{"compound": "monoclinic MnOCl", "space_group": "No. 11", "method": "r2SCAN+U+rVV10", "computed 1L band gap [eV]": 0.91, "computed minimum vertical band gap of the free-standing layer [eV]": 1.11}
{"compound": "baddeleyite (ZrO2)", "system": "vacancy–H complex (V_O–H_i)", "method": "DFT-HSE06", "remark": "the atom fills the vacancy", "complex binding energy (energy cost of separating the pair) for EF at midgap [eV]": 0.19, "complex binding energy (energy cost of separating the pair) for neutral defects [eV]": 2.81}